Computed values

1. interstitial H near the interface of Al2O3 on As-terminated In0.5Ga0.5As(001), 0.3 Å into the amorphous Al2O3 from interface 2, the lower As-terminated (001) face of In0.5Ga0.5As against Al2O3, bonded to 1 O at charge +1, bonded to 2 Al at charge -1: HSE (remark: one site in one model; shallow levels aren't counted; includes a wider rearrangement of the stack) stable charge across the gap of In0.5Ga0.5As 1 e